{"compound": "Al4P3As", "space_group": "No. 38", "system": "uniaxial strain ε = +1.2% along [010]", "method": "HSE06", "computed direct gap Eg,dir [eV]": 2.123}
{"compound": "ScY2AlO6", "space_group": "No. 8", "method": "PBE", "computed direct gap Eg,dir [eV]": 3.821}
{"compound": "aluminium oxide", "space_group": "No. 148", "system": "+1.6% equibiaxial strain in (0001), other strain components zero", "method": "PBE0@PBE", "computed direct gap Eg,dir [eV]": 7.892, "experiment": "unstrained Al2O3 (sapphire, R-3c): band gap 8.86 eV (perpendicular orientation)"}
{"compound": "marcasite-type RuP2", "space_group": "Pnnm", "method": "r2SCAN", "computed direct gap Eg,dir [eV]": 1.127}